Computed values

Mn₃TeO₈ in Cmc2₁ was studied in r2SCAN+U, where its bulk/shear modulus ratio equals 1.87, its compressional wave velocity equals 6.42 km/s, its transverse sound velocity equals 3.59 km/s, its Debye sound velocity v_D equals 4.00 km/s, its Debye temp. equals 527 K and its κ_L,min equals 1.5 W m⁻¹ K⁻¹.